With r2SCAN+rVV10, we obtain for a free-standing (112) film of 8 cation layers cut from tetragonal (P42/nmc) HfO2 (indexed on a 3.6 × 3.6 × 5.2 Å cell, with 3 HCl taken up on each face per 36 Å² cell) (remark: not checked against measurements; it may have no barrier to the lower form; sensitive to the arrangement of H; only metastable; the k-mesh can miss a band edge) an E_vac − E_VBM averaged over both surfaces of 8.09 eV, a mean electron affinity of the two faces of 4.03 eV and a theoretical bandgap (counting any surface states) of 4.06 eV.
With HSE06 on r2SCAN+rVV10 geometries, we obtain for a free-standing (010) film of 6 cation layers cut from monoclinic (P21/c) ZrO2 (bare) (remark: this method missed its lab check; the k-mesh can miss a band edge) an ionization energy from the bulk VBM averaged over both surfaces of 8.83 eV.
With r2SCAN+rVV10, we obtain for a free-standing (001) film of 8 cation layers cut from monoclinic (P21/c) Hf0.5Zr0.5O2 (Hf and Zr in alternate planes, with 2 × (O replaced by 2 F) on each face per 27 Å² cell) (remark: not checked against measurements; the k-mesh can miss a band edge) a depth of the valence band maximum below the higher of the two surface vacuum levels of 9.51 eV, an IP (surface with the lower vacuum level) of 9.43 eV, an E_vac − E_CBM at the surface with the higher vacuum level of 5.18 eV, an electron affinity relative to the lower of the film's two vacuum levels of 5.09 eV and a theoretical bandgap (counting any surface states) of 4.33 eV.